First-principles data

Task: estimate the r2SCAN+rVV10 result for the reaction Br* + H* → HBr(g) (recombinative desorption) at two top atoms that face each other across a trough (Si-Br and Ge-H) on Si(110) slab with the remaining surface sites capped by H atoms (calculated in a cell of 1.25 square nanometers).
Answer: zero-point correction to the reaction energy to the separated products -0.08 eV

Task: estimate the r2SCAN+rVV10 result for the etch step Cl(g) → Cl (on its neighbour Si), with the surface's Si-Si parted (the first reaction of Cl• near the C-Si back bond of (*Si)2CCl2; once the site has reacted with 1 Cl2; C in place of the reacting Si atom) on dimer-reconstructed Si(100)-(2×1) surface with each dimer atom capped by one Cl (simulation cell with a 1.18 nm² cross-section parallel to the surface) (remark: includes the strain of a crowded layer; the path was followed in a higher electronic state; without the halogen atom's spin-orbit coupling).
Answer: ZPE(product) − ZPE(separated reactants) 0.04 eV